First-principles data

Task: estimate the HSE06 result for the Ti interstitial in β-silicon nitride (P6$_{3}$/m) (charge +2, spin 1, about S6 symmetry, nucleus: N with 3 Si at 1.70 to 1.73 Å, 4.47 Å from the atom with the most spin, mean of 6 alike).
Answer: isotropic hyperfine parameter A$_{iso}$ of ¹⁴N 0.34 MHz, nitrogen-14 anisotropic hyperfine parameter (A∥ − a)/2 0.11 MHz, quadrupolar coupling constant C$_{Q}$ for nitrogen-14 -2.39 MHz, η$_{EFG}$ 0.05, Voronoi spin population of the atom 0.002 electrons and l = 1 component of the spin population in the atom's PAW sphere 0.001 electrons

Task: estimate the PBEsol on HSE06 geometries result for Al on Ga's site next to a vacancy of Ga in wurtzite GaN (P63mc) (charge -1, spin 1, about C1 symmetry, nucleus: N with 3 Ga at 1.92 to 1.93 Å, with the most spin, mean of 2 alike).
Answer: isotropic hyperfine parameter A$_{iso}$ of ¹⁴N 12.4 MHz, nitrogen-14 anisotropic hyperfine parameter (A∥ − a)/2 14.5 MHz, quadrupolar coupling constant C$_{Q}$ for nitrogen-14 2.36 MHz and Voronoi spin population of the atom 0.640 electrons

Q: What does HSE06 give for Si on the N site in w-aluminum nitride (charge +1, spin 1, about Cs symmetry, nucleus: N with 4 Al at 1.88 to 1.91 Å, 3.25 Å from the atom with the most spin)?
A: The isotropic hyperfine parameter A$_{iso}$ of ¹⁴N is 3.64 MHz, the nitrogen-14 anisotropic hyperfine parameter (A∥ − a)/2 is 1.10 MHz, the quadrupolar coupling constant C$_{Q}$ for nitrogen-14 is 0.34 MHz, the η$_{EFG}$ is 0.01, the Voronoi spin population of the atom is 0.042 electrons and the PAW-sphere s spin population of the atom is 0.003 electrons.

Q: What does r2SCAN on HSE06 geometries give for the Al-vacancy pair ($\mathrm{Al_{Si}}$–$\mathrm{Va_{N}}$) in disilicon dinitride oxide (Cmc2$_{1}$) (charge +1, spin 1/2, about C1 symmetry, nucleus: N with 3 Si at 1.69 to 1.75 Å, 3.23 Å from the atom with the most spin) (remark: this charge is never the stable one; not fully relaxed; in a test radical the isotropic part was over 25% off the all-electron value)?
A: The isotropic hyperfine parameter A$_{iso}$ of ¹⁴N is 12.8 MHz and the nitrogen-14 anisotropic hyperfine parameter (A∥ − a)/2 is 4.99 MHz.

Task: estimate the PBEsol on HSE06 geometries result for N on the O site in rutile stannic oxide (charge 0, spin 1/2, about C2v symmetry, nucleus: N with 3 Sn at 2.10 to 2.11 Å, part of the defect and with the most spin).
Answer: isotropic hyperfine parameter A$_{iso}$ of ¹⁴N 23.6 MHz, nitrogen-14 anisotropic hyperfine parameter (A∥ − a)/2 37.8 MHz, quadrupolar coupling constant C$_{Q}$ for nitrogen-14 3.66 MHz and Voronoi spin population of the atom 0.859 electrons

Q: What does PBEsol on HSE06 geometries give for N on the O site in periclase (magnesia) (charge +1, spin 1, about D3d symmetry, nucleus: N with 6 Mg at 2.22 Å, part of the defect and with the most spin)?
A: The isotropic hyperfine parameter A$_{iso}$ of ¹⁴N is 9.74 MHz, the nitrogen-14 anisotropic hyperfine parameter (A∥ − a)/2 is -15.3 MHz, the quadrupolar coupling constant C$_{Q}$ for nitrogen-14 is -5.91 MHz and the Voronoi spin population of the atom is 1.283 electrons.

Q: What does HSE06 give for a vacant B site in boron nitride (F$\bar{4}$3m) (charge -2, spin 1/2, about C3v symmetry, nucleus: N with 4 B at 1.56 to 1.59 Å, 2.44 Å from the atom with the most spin, mean of 3 alike)?
A: The isotropic hyperfine parameter A$_{iso}$ of ¹⁴N is 8.39 MHz, the nitrogen-14 anisotropic hyperfine parameter (A∥ − a)/2 is 2.55 MHz, the quadrupolar coupling constant C$_{Q}$ for nitrogen-14 is 0.09 MHz, the Voronoi spin population of the atom is 0.040 electrons, the PAW-sphere s spin population of the atom is 0.003 electrons and the l = 1 component of the spin population in the atom's PAW sphere is 0.030 electrons.

Q: What does DD-PBE0 on HSE06 geometries give for the N-Zn pair ($\mathrm{N_{Si}}$–$\mathrm{Zn_{Si}}$) in c-silicon (charge 0, spin 1/2, about Cs symmetry, nucleus: N with 3 Si at 1.90 Å, part of the defect, 4.1 Å from the atom with the most spin)?
A: The isotropic hyperfine parameter A$_{iso}$ of ¹⁴N is -0.32 MHz, the nitrogen-14 anisotropic hyperfine parameter (A∥ − a)/2 is 0.43 MHz, the quadrupolar coupling constant C$_{Q}$ for nitrogen-14 is -2.10 MHz and the Voronoi spin population of the atom is 0.006 electrons.

Task: estimate the DD-PBE0 on HSE06 geometries result for As on Si's site next to N on O's site in α-quartz SiO2 (P3221) (charge -1, spin 1/2, about C1 symmetry, nucleus: N with 1 Si at 1.64 Å and 1 As at 1.70 Å, part of the defect, 1.7 Å from the atom with the most spin) (remark: this charge is never the stable one).
Answer: isotropic hyperfine parameter A$_{iso}$ of ¹⁴N 8.65 MHz, nitrogen-14 anisotropic hyperfine parameter (A∥ − a)/2 5.94 MHz, quadrupolar coupling constant C$_{Q}$ for nitrogen-14 3.14 MHz and Voronoi spin population of the atom 0.093 electrons

Q: What does DD-PBE0 on HSE06 geometries give for the F-N pair ($\mathrm{F_{O}}$–$\mathrm{N_{O}}$) in beta-gallium(III) oxide (charge +1, spin 1/2, on the O site with 3 Ga at a mean 1.91 Å and the O site with 3 Ga at a mean 1.87 Å, about C1 symmetry, nucleus: N with 3 Ga at 1.89 to 1.93 Å, part of the defect and with the most spin)?
A: The isotropic hyperfine parameter A$_{iso}$ of ¹⁴N is 34.4 MHz, the nitrogen-14 anisotropic hyperfine parameter (A∥ − a)/2 is 41.7 MHz, the quadrupolar coupling constant C$_{Q}$ for nitrogen-14 is 4.18 MHz and the Voronoi spin population of the atom is 0.891 electrons.

Q: What does PBEsol on HSE06 geometries give for the B-N pair ($\mathrm{B_{C}}$–$\mathrm{N_{C}}$) in 4H-silicon carbide (P6$_{3}$mc) (4H polytype, charge +1, spin 1/2, on the hexagonal site of C and the quasi-cubic site of C, about C1 symmetry, nucleus: N with 4 Si at 1.89 to 1.91 Å, part of the defect, 3.09 Å from the atom with the most spin)?
A: The isotropic hyperfine parameter A$_{iso}$ of ¹⁴N is -0.19 MHz, the nitrogen-14 anisotropic hyperfine parameter (A∥ − a)/2 is 0.34 MHz, the quadrupolar coupling constant C$_{Q}$ for nitrogen-14 is -0.31 MHz and the Voronoi spin population of the atom is 0.005 electrons.